Formula & Symmetry & Case & experiment & Theory & Remark & Surface energy σ [J m-2] \\
\hline
CuAu-ordered copper aluminium disulphide & - & (001)-oriented surface & - & r²SCAN & may be polar & 1.6 \\
triclinic Ba2TiNb2WO12 & No. 1 & (01-1)-oriented surface & - & r²SCAN+rVV10 & - & 1.1 \\
tetragonal TiW7 & No. 123 & (102)-oriented surface & - & r²SCAN & - & 3.7 \\
monoclinic NiPdS3 & No. 11 & (001)-oriented surface, spin polarisation off & - & r²SCAN+rVV10 & - & 0.1 \\
tetragonal Na2BiNi2V3O12 & No. 142 & (100)-oriented surface & - & r²SCAN+U & may be polar & 1.2 \\
orthorhombic CsBiUO6 & No. 74 & (013)-oriented surface & - & r²SCAN & may be polar & 0.7 \\
6H-GaAs & P63mc & (10-10) surface & GaAs (zinc-blende, F-43m): surface energy 0.86 J/m² ((110) face) & r²SCAN+rVV10 & - & 0.9 \\
Sr2ZnF2 & I4/mmm & (101) surface & - & r²SCAN & - & 0.4 \\
tetragonal AgCdAuGeTe4 & No. 82 & (213)-oriented surface & - & r²SCAN & - & 0.3 \\
tetragonal Os4AlSi3 & No. 123 & (001)-oriented surface & - & GGA-PBEsol & - & 2.4 \\
Cu(CO)(N2)(BF4) & Cm & (100) surface & - & r²SCAN+U+rVV10 & - & 0.0 \\
DyMgPdAg & F-43m & (210) surface & - & r²SCAN & - & 1.2 \\
monoclinic MgBeGeSiN4 & No. 7 & (210)-oriented surface & - & r²SCAN & may be polar & 2.1 \\
Ba2Sr3Ge2N6 & C2/c & (11-1) surface & - & r²SCAN & - & 0.8 \\
trigonal Cs2PtIr2Te6 & No. 162 & (0001)-oriented surface & - & r²SCAN+rVV10 & may be polar & 0.6 \\
RuAsTe & P21/c & (100) surface & - & r²SCAN & - & 0.9 \\